First-principles data

When Pb (Fm-3m) is calculated with r2SCAN+rVV10, the cohesive energy (E_coh) is 3.10 eV per atom. When it is measured, the cohesive energy is 2.04 eV per atom (fcc). We ran DFT-PBEsol on the magnesium monovacancy (V_Mg) in rocksalt MgO (charge -2) (remark: a lower structure may have been missed; this charge state may not be the stable one) and found that its oxygen–vacancy separation for the 6 closest oxygen atoms is 2.23 Å. When the reaction Mo(NMe2)4 → Mo(NMe2)3* + NMe2* (Mo(NMe2)4 = tetrakis(dimethylamido)molybdenum) on clean (110) surface of molybdenum (1.12 nm² cell, gas at 10 Pa) is calculated with transition-state theory on r2SCAN+rVV10 (remark: this method missed its lab check on sticking probabilities; a higher saddle may lie on the way; other bonds change too), the log10 of the reverse rate constant in s⁻¹ at 250 °C is 3.2 and the log10 of the reaction probability at 250 °C is 0.0. We ran DFT (LDA) on zinc blende GaN with Gd on 16.7% of the cation sites (stress-free, one quasi-random Ga40Gd8N48 cell) (remark: not checked against measurements) and found that its a-axis length is 4.584 Å.